Task: estimate the DFT-HSE06 result for a Ga vacancy near the Si3N4/Al0.25Ga0.75N interface, polar faces (IF 1, metal-face (0001) Al0.25Ga0.75N against Si3N4, depth 3.2 Å in Al0.25Ga0.75N, NN: 4 N) (remark: one site in one model; the defect moves or rebonds away from this site; this method missed its lab check).
Answer: Fermi level position above the Al0.25Ga0.75N VBM where the stable charge state changes between +4 and +3 0.16 eV, EC − Et (+4/+3, Al0.25Ga0.75N) 3.56 eV, E(+4/+3) − EV, with EV of amorphous Si3N4 -0.62 eV, depth of the (+4/+3) defect level below the conduction band edge of amorphous Si3N4 5.06 eV, Fermi level position above the Al0.25Ga0.75N VBM where the stable charge state changes between +3 and 0 0.99 eV and EC − Et (+3/0, Al0.25Ga0.75N) 2.73 eV

Q: What does DFT-HSE06 give for a Ga dangling bond (backed by three N) with added NH2 near the interface of Al2O3 on Al0.25Ga0.75N(0001) (in the Al0.25Ga0.75N, 0.8 Å away from interface 1 with Al2O3, gallium face (0001)) (remark: one site in one model; a metastable level; the glass itself may hold the carrier; a lower structure may be missing; the passivant also bonds to other atoms; its depth differs with its charge; this method missed its lab check)?
A: The Fermi level position above the Al0.25Ga0.75N VBM where the stable charge state changes between +2 and +1 is 0.74 eV and the Fermi level position above the Al0.25Ga0.75N VBM where the stable charge state changes between +1 and 0 is 0.69 eV.

Q: What does DFT-HSE06 give for an N vacancy near the SiO2/polar-Al0.25Ga0.75N interfaces (0.7 Å into the Al0.25Ga0.75N from interface 2, the N face, (000-1), of Al0.25Ga0.75N against SiO2, at a site bonded to 1 Al + 2 Ga + 1 Si) (remark: one site in one model; a metastable level; the defect moves or rebonds away from this site; includes a wider rearrangement of the stack; its rebonding leaves an atom further out short of a bond; this method missed its lab check)?
A: The Fermi level position above the Al0.25Ga0.75N VBM where the stable charge state changes between +3 and +2 is 2.09 eV, the EC − Et (+3/+2, Al0.25Ga0.75N) is 1.63 eV, the E(+3/+2) − EV, with EV of amorphous SiO2 is 2.97 eV, the depth of the (+3/+2) defect level below the conduction band edge of amorphous SiO2 is 4.50 eV, the Fermi level position above the Al0.25Ga0.75N VBM where the stable charge state changes between +2 and +1 is 0.62 eV and the EC − Et (+2/+1, Al0.25Ga0.75N) is 3.10 eV.